{"compound": "Si", "system": "boron–indium defect pair (B(Si)–In(Si)), charge -1, spin 1/2, about C3v symmetry, nucleus: Si with 3 Si at 2.32 to 2.35 Å and 1 In at 2.56 Å, 4.19 Å from the atom with the most spin, mean of 3 alike", "method": "PBEsol on HSE06 geometries", "remark": "the isotropic part lacks core polarization", "A_iso(²⁹Si) [MHz]": -2.94, "axial component b of the ²⁹Si hyperfine tensor (A∥ = a + 2b) [MHz]": -2.45}